DFT results

ωB97M-V//PBE0-D3(BJ) run on gas-phase reaction [AlMe2Et]2 → 2 AlMe2Et finished: reaction Gibbs free energy at 298 K and 1 bar = 19 kJ/mol, reaction Gibbs free energy at 500 K and 1 bar = -27 kJ/mol, reaction Gibbs free energy at 700 K and 1 bar = -72 kJ/mol
ωB97M-V//PBE0-D3(BJ) run on gas-phase reaction La(Me-amd)3 + H2O → La(OH)(Me-amd)2 + HMe-amd, Me-amd: N,N'-dimethylacetamidinato (remark: not checked against measurements) finished: reaction Gibbs free energy at 298 K and 1 bar = -6 kJ/mol, reaction Gibbs free energy at 500 K and 1 bar = -15 kJ/mol, reaction Gibbs free energy at 700 K and 1 bar = -25 kJ/mol